{"formula": "tetragonal Pd2USi2(103) surface", "sg": "I4/mmm", "xc": "r2SCAN", "surface energy [J/m2]": 1.43}
{"formula": "Fe5Ga3Ge2", "sg": "Cmcm", "case": "(023) surface", "xc": "r2SCAN", "surface energy [J/m2]": 1.45}
{"formula": "monoclinic ordered Sr0.125Ca0.875Sc2Se4(001) surface", "sg": "C2/m", "xc": "r2SCAN", "remark": "may be polar", "surface energy [J/m2]": 0.59}
{"formula": "orthorhombic Cd24Mg7SrTe32(110) surface", "sg": "Fmm2", "xc": "r2SCAN", "surface energy [J/m2]": 0.71}
{"formula": "tetragonal AgLaSb2(103) surface", "sg": "P4/nmm", "xc": "r2SCAN", "surface energy [J/m2]": 0.77}
{"formula": "rhombohedral Fe9Sc2Ho(02-21) surface", "sg": "R-3m", "xc": "r2SCAN", "surface energy [J/m2]": 1.96}
{"formula": "tetragonal Be12W(101) surface", "sg": "I4/mmm", "xc": "r2SCAN", "surface energy [J/m2]": 2.36}
{"formula": "YPd2Ga", "sg": "Pnma", "case": "(101) surface", "xc": "r2SCAN", "surface energy [J/m2]": 1.28}
{"formula": "hexagonal Hf4SiN3(10-12) surface", "sg": "P63/mmc", "xc": "r2SCAN", "surface energy [J/m2]": 2.07}
{"formula": "monoclinic ordered Mg0.5Cd0.5Te0.75Se0.25(30-1) surface", "sg": "Cm", "xc": "r²SCAN+rVV10", "surface energy [J/m2]": 0.44}
{"formula": "Ta3Al", "sg": "Pm-3n", "case": "(321) surface", "xc": "r2SCAN", "surface energy [J/m2]": 2.44}
{"formula": "monoclinic P4S4(101) surface", "sg": "P21/c", "xc": "r²SCAN+rVV10", "surface energy [J/m2]": 0.18}
{"formula": "BiSc(BO3)2", "sg": "R-3", "case": "(10-17) surface", "xc": "r²SCAN+rVV10", "surface energy [J/m2]": 0.89}
{"formula": "ScB3O6", "sg": "Ibam", "case": "(011) surface", "xc": "r2SCAN", "surface energy [J/m2]": 0.69}
{"formula": "tetragonal Fe4CaB4(120) surface", "sg": "P42/n", "xc": "r2SCAN", "surface energy [J/m2]": 2.13}
{"formula": "monoclinic AlCsTe3(010) surface", "sg": "P21/c", "xc": "r²SCAN+rVV10", "surface energy [J/m2]": 0.18}
{"formula": "monoclinic HgAg2SiSe3S(001) surface", "sg": "Cm", "xc": "r²SCAN+rVV10", "remark": "may be polar", "surface energy [J/m2]": 0.83}
{"formula": "cubic CdPb15Te16(310) surface", "sg": "Im-3m", "xc": "r2SCAN", "surface energy [J/m2]": 0.25}
{"formula": "La16MgPd15Sb32", "sg": "I-42m", "case": "(112) surface", "xc": "r²SCAN+rVV10", "surface energy [J/m2]": 0.95}
{"formula": "hexagonal Al2Cu4Ti3(0001) surface", "sg": "P63/mcm", "xc": "r2SCAN", "surface energy [J/m2]": 1.85}
{"formula": "RbSeS4", "sg": "P-1", "case": "(110) surface", "xc": "r²SCAN+rVV10", "surface energy [J/m2]": 0.22}
{"formula": "orthorhombic NiWSi(210) surface", "sg": "Pnma", "case": "no spin", "xc": "r2SCAN", "surface energy [J/m2]": 2.35}
{"formula": "cubic Ga3PdY(110) surface", "sg": "Pm-3m", "xc": "r²SCAN+rVV10", "surface energy [J/m2]": 1.26}
{"formula": "monoclinic Ni2ZrY(001) surface", "sg": "P21/m", "case": "no spin", "xc": "r2SCAN", "surface energy [J/m2]": 1.37}
{"formula": "La16CoO16Se3S8", "sg": "Cm", "case": "(20-1) surface", "xc": "r2SCAN", "remark": "may be polar", "surface energy [J/m2]": 0.72}
{"formula": "Si2BAs", "sg": "I-42d", "case": "(101) surface", "xc": "r²SCAN+rVV10", "surface energy [J/m2]": 1.71}
{"formula": "cubic Zn3Ta(310) surface", "sg": "Pm-3m", "xc": "PBEsol", "surface energy [J/m2]": 2.21}
{"formula": "NdCuS2", "sg": "P21/c", "case": "(001) surface", "xc": "r²SCAN+rVV10", "surface energy [J/m2]": 0.88}
{"formula": "tetragonal Ru2MgO6(110) surface", "sg": "P42/mnm", "xc": "r2SCAN", "surface energy [J/m2]": 1.13}
{"formula": "hexagonal VScB4(10-12) surface", "sg": "P6/mmm", "xc": "PBEsol", "surface energy [J/m2]": 3.02}
{"formula": "monoclinic AlAgP2Se6(001) surface", "sg": "C2", "xc": "r²SCAN+rVV10", "surface energy [J/m2]": 0.14}
{"formula": "tetragonal ZnNb4Si(102) surface", "sg": "P4/mcc", "xc": "r2SCAN", "surface energy [J/m2]": 2.52}